Simulation summary

AM05 run on Lu3La5O12 [Pm] (remark: doubtful: it includes the strain energy of another functional's geometry) finished: mixing enthalpy with respect to Pnma La2O3 and Pnma Lu2O3 = 56.82 meV/atom